La at the Hf position next to Ti at the Hf position in HfZrO4 (hafnium zirconate) (space group Pc) (polar orthorhombic phase, Hf and Zr in alternate (001) planes, charge 0, spin 1/2, about C1 symmetry, nucleus: Ti with 7 O at 1.86 to 2.40 Å, part of the defect, 2.16 Å from the atom with the most spin) was studied in PBEsol on HSE06 geometries (remark: transition-metal guests' couplings missed their lab check; a lower, rearranged state exists; the orbital term is left out, and may be large), where its dipolar hyperfine constant T for ⁴⁷Ti (A∥ = a_iso + 2T) equals 0.04 MHz.